First-principles data

bare m-HfO2(001) surface, surface Hf atom (bonded to 6 O, and to F of the adsorbate; 1.2 Å below the adsorbate-free surface's top heavy atom) beside intact adsorbed hexafluorobutadiene, adsorption density 0.95 nm⁻²; r2SCAN ΔSCF on r2SCAN+rVV10 geometries (remark: its lab check passed, but had no case like this; the surface is metastable, as it has a lower form; at best metastable, as a reacted form is lower; a bond of the surface opens; less sure for a transition metal in a compound); binding energy offset of the hafnium 4f7/2 photoemission peak from the substrate's own peak 0.27 eV; Hf 4f7/2 CLS in the initial-state approximation, relative to the substrate peak 0.10 eV; final-state contribution to the Hf 4f7/2 core-level shift relative to the substrate peak 0.17 eV